Computed values

Calculations on Zn on Si's site in 3C-SiC in F-43m (with the pure elements as reservoirs) with HSE06 (remark: not checked against measurements) yield a formation energy ΔE<sub>f</sub> with the Fermi level at the center of the bandgap of 4.80 eV, a ground-state defect charge for E<sub>F</sub> − E<sub>V</sub> = E<sub>g</sub>/2 of -1 e, a defect formation energy ΔH<sub>D</sub>,q (q = +1, E<sub>F</sub> = E<sub>V</sub>) of 4.86 eV, a defect formation energy ΔH<sub>D</sub>,q (q = 0, E<sub>F</sub> = E<sub>V</sub>) of 5.13 eV, a defect formation energy ΔH<sub>D</sub>,q (q = -1, E<sub>F</sub> = E<sub>V</sub>) of 5.92 eV and a defect formation energy ΔH<sub>D</sub>,q (q = -2, E<sub>F</sub> = E<sub>V</sub>) of 7.26 eV.